Calculated properties

compound & symmetry & case & theory & result \\
\hline
Pd9Au2Zn & P4/mmm & Cu_{Pd} center (site 1 of 4), site fraction 1/18 & vdW-DF3-opt1 & average DOS within approximately ±0.4 eV of the Fermi level 1.013 states/eV per atom \\
MoNi3 & P63/mmc & neutral Mo vacancy, 24-atom cell & MS-PBEl & average DOS within approximately ±0.4 eV of the Fermi level 0.836 states/eV per atom \\
HfZr6In & P-6m2 & Ta_{Zr} center (site 1 of 2), with 16.7% tantalum & r²SCAN & average DOS within approximately ±0.4 eV of the Fermi level 0.930 states/eV per atom \\
Sr2Mg4Sn3Bi & P-4m2 & - & r²SCAN & average DOS within approximately ±0.4 eV of the Fermi level 0.142 states/eV per atom \\
Ni5Al3 & Cmmm & Cu_{Al} center (next to 4 Al and 8 Ni), site fraction 1/12 & GGA-PBEsol & average DOS within approximately ±0.4 eV of the Fermi level 0.402 states/eV per atom \\
Ag8Al3Ga & Cm & - & r²SCAN & average DOS within approximately ±0.4 eV of the Fermi level 0.262 states/eV per atom; mixing energy relative to Ag2Al and Ag2Ga in the Cmmm structure 2.906 meV per atom \\
A15 Nb3Te & - & Sc_{Nb} center, site fraction 1/24 & optB88-vdW & average DOS within approximately ±0.4 eV of the Fermi level 0.544 states/eV per atom \\
Co4NiCu & P-6 & - & mBEEF & average DOS within approximately ±0.4 eV of the Fermi level 0.795 states/eV per atom; spin polarisation in the vicinity of the Fermi level -64.44 %; maximum spin magnetic moment on a single atom 1.965 Bohr magnetons \\
Ti5Sn2 & C2/m & neutral v_{Sn} center, simulation box of 28 atoms & GGA-PBEsol & average DOS within approximately ±0.4 eV of the Fermi level 1.206 states/eV per atom \\
CsCl-type PdIn & - & Ga_{Pd} center, site fraction 1/16 & r2SCAN+SOC & average DOS within approximately ±0.4 eV of the Fermi level 0.319 states/eV per atom \\
MgPt6Pd & Fm-3m & neutral H_{i} center, simulation box of 32 atoms & OFR2 & average DOS within approximately ±0.4 eV of the Fermi level 0.944 states/eV per atom \\
Al5N4As & Cm & neutral v_{Al} center (next to 4 N), simulation box of 30 atoms & DFT-LDA & average DOS within approximately ±0.4 eV of the Fermi level 0.179 states/eV per atom \\
Mg2LaPt & Cmcm & - & GGA-PBEsol & average DOS within approximately ±0.4 eV of the Fermi level 0.570 states/eV per atom \\
Au4Cu4Ge & I4/mmm & Cd_{Au} center, site fraction 1/12 & optB88-vdW & average DOS within approximately ±0.4 eV of the Fermi level 0.298 states/eV per atom \\
Sc5Sb3AsS & Imm2 & - & GGA-PBEsol & average DOS within approximately ±0.4 eV of the Fermi level 0.281 states/eV per atom; mixing energy relative to Sc5As4S and Sc5Sb4S in the Immm structure 22.27 meV per atom \\
Si5C2Sn3 & Cm & neutral Sn_{Si} center (next to 3 Si and 1 Sn), simulation box of 30 atoms & r²SCAN & average DOS within approximately ±0.4 eV of the Fermi level 0.176 states/eV per atom \\
YCu3Al2 & P6/mmm & - & r2SCAN+SOC & average DOS within approximately ±0.4 eV of the Fermi level 0.421 states/eV per atom \\
Ba5Al5P & P-6m2 & - & r2SCAN+SOC & average DOS within approximately ±0.4 eV of the Fermi level 0.373 states/eV per atom \\
cubic Laves phase NbCo2 & - & Zr_{Co} center, with 25% zirconium & r²SCAN & average DOS within approximately ±0.4 eV of the Fermi level 1.159 states/eV per atom \\
Zr2MoN3 & C2/m & - & HSE & average DOS within approximately ±0.4 eV of the Fermi level 0.232 states/eV per atom \\
Pd14AuBi & P4/mmm & neutral v_{Pd} center (site 1 of 5), simulation box of 32 atoms & HSE & average DOS within approximately ±0.4 eV of the Fermi level 0.870 states/eV per atom \\
ZrNi2Al5 & I4/mmm & W_{Zr} center, site fraction 1/5 & HSE & average DOS within approximately ±0.4 eV of the Fermi level 0.204 states/eV per atom \\
Ti4Co7Ge6 & Im-3m & Sb substituting for Co (6-fold site), 1 in 14 & TM & average DOS within approximately ±0.4 eV of the Fermi level 0.957 states/eV per atom; spin polarisation in the vicinity of the Fermi level 9.82 %; total magnetization of the cell 5.958 Bohr magnetons; maximum spin magnetic moment on a single atom 0.406 Bohr magnetons \\
Ta2Fe6B & Fm-3m & - & HSEsol & average DOS within approximately ±0.4 eV of the Fermi level 0.746 states/eV per atom; spin polarisation in the vicinity of the Fermi level -43.47 %; maximum spin magnetic moment on a single atom 2.174 Bohr magnetons \\
Ni3Fe3Cu2 & Cmmm & - & WC & average DOS within approximately ±0.4 eV of the Fermi level 0.825 states/eV per atom; spin polarisation in the vicinity of the Fermi level -56.21 %; maximum spin magnetic moment on a single atom 2.751 Bohr magnetons \\
Cu4Al & P213 & - & DFT-LDA & average DOS within approximately ±0.4 eV of the Fermi level 0.299 states/eV per atom \\
Pd8SbP2 & C2/m & Ag_{Pd} center (site 3 of 3), with 12.5% silver & optB88-vdW & average DOS within approximately ±0.4 eV of the Fermi level 0.393 states/eV per atom \\
D022 TiAl3 & - & - & HSE & average DOS within approximately ±0.4 eV of the Fermi level 0.348 states/eV per atom \\
AlB2-type NbB2 & - & Cd_{Nb} center, site fraction 1/8 & TM & average DOS within approximately ±0.4 eV of the Fermi level 0.330 states/eV per atom \\
CdO & Fm-3m & Cu substituting for Cd, 1 in 16 & GGA-PBEsol & average DOS within approximately ±0.4 eV of the Fermi level 0.099 states/eV per atom; spin polarisation in the vicinity of the Fermi level 24.85 %; total magnetization of the cell 0.865 Bohr magnetons; maximum spin magnetic moment on a single atom 0.472 Bohr magnetons \\
TaNb14Sb & P4/mmm & neutral v_{Nb} center (site 5 of 5), simulation box of 32 atoms & AM05 & average DOS within approximately ±0.4 eV of the Fermi level 1.158 states/eV per atom \\
Ce2Co3IrB4C2 & C222 & - & r²SCAN & average DOS within approximately ±0.4 eV of the Fermi level 0.773 states/eV per atom; mixing energy relative to CeIr2B2C and CeCo2B2C in the I4/mmm structure -3.011 meV per atom \\